Computed values

- O-vacancy defect near the interface of an amorphous HfO₂ film on amorphous Al₂O₃, interface 2, depth 3.0 Å into a-HfO₂, 2 hafnium neighbors: HSE (remark: one site in one model; this method missed its lab check; includes rebonding) vertical CTL (+1 → 0) referenced to the VBM of a-HfO₂ 5.44 eV, E_relax after vertical transition (+1 → 0) 1.21 eV, vertical CTL (0 → +1) referenced to the VBM of a-HfO₂ 2.72 eV, E_relax after vertical transition (0 → +1) 1.51 eV, configuration coordinate displacement ΔQ for the +1/0 transition 9.8 amu^½ Å
- O-vacancy defect near the interface of an amorphous HfO₂ film on amorphous SiO₂, interface 1, depth 2.7 Å into a-HfO₂, 3 hafnium neighbors: HSE (remark: one site in one model; includes a wider rearrangement of the stack; not converged with the cell's size; a lower structure may be missing; this method missed its lab check; includes rebonding) vertical CTL (+2 → +1) referenced to the VBM of a-HfO₂ 5.41 eV, E_relax after vertical transition (+2 → +1) 1.34 eV, vertical CTL (+1 → +2) referenced to the VBM of a-HfO₂ 2.59 eV, E_relax after vertical transition (+1 → +2) 1.49 eV, configuration coordinate displacement ΔQ for the +2/+1 transition 8.2 amu^½ Å